compound	space group	case	functional	remark	result
D019 PtCo3	-	(0001) facet, film 4.1 angstroms in thickness	EAM (force field)	-	surface energy σ 2.36 J/m2
hexagonal In4Ir2Y3	P-6, #174	neutral interstitial H (H(i)), supercell of 27 atoms	r2SCAN+SOC	-	density of states within about 0.4 eV of the Fermi energy 0.515 states/eV per atom
FeMoO4Cl	P4/nmm	sheet, 1 layer	rev-vdW-DF2	not the ground state	electron affinity χ 6.96 eV
tetragonal Rb2SeBr4	I4/mmm, #139	-	r2SCAN	-	calculated largest E_g near the Fermi energy 2.076 eV; calculated energy gap between occupied and unoccupied states 2.076 eV
Nb2CSb	R-3m	(11-20) surface, 9.8 Å film	PBEsol	-	density of states within about 0.2 eV of the Fermi energy 0.807 states/eV per atom
triclinic Ga2In5As7	P1, #1	neutral In antisite on the As site (InAs) (site 4 of 7), vs. pure elements, 28 atoms/cell	r2SCAN	doubtful	formation energy 2.32 eV
hafnon (HfSiO4)	-	Ag dopant on a Hf site (AgHf), sublattice concentration 1/6	PBEsol	doubtful: the moment doesn't fit the electron count, so bands are partly filled on this k-mesh	net spin magnetisation per cell 1.222 μ_B; max. atomic spin moment m_s 0.173 μ_B
tetragonal Mo5WTiTa	P42/mmc, #131	-	PBEsol	-	elastic modulus C33 445.0 GPa; elastic modulus C44 86.82 GPa; maximum phonon frequency at Γ (simulation cell) 300.0 cm⁻¹; enthalpy of mixing ΔH_mix from the P42/mmc end members TaW2Mo5 and TaTi2Mo5 -32.60 meV atom⁻¹; Poisson's ratio (Voigt–Reuss–Hill average) 0.319; longitudinal wave velocity of the polycrystalline aggregate 5.780 km/s
Ga4B3P7	Cm	neutral P vacancy (site 2 of 7), 42-atom cell	r2SCAN+D3(BJ)	-	calculated energy gap between occupied and unoccupied states 0.000 eV
CeIr2Sn2	P4/nmm	(100) surface, 4.4 Å film	r2SCAN	doubtful: it includes the strain energy of another functional's geometry	surface energy σ 0.91 J/m2
trigonal AgPtF6	P-31c, #163	O dopant on a F site (OF), 2.78% O doping	r2SCAN	-	length of lattice vector a 5.023 angstrom; c 9.865 angstrom; average nearest-neighbor distance at the doped site 1.841 angstrom; ΔV_atom/V_atom -0.150 %
monoclinic Sn2VTi2S10	C2/m, #12	-	rVV10	-	magnetic moment 0.07 μB/atom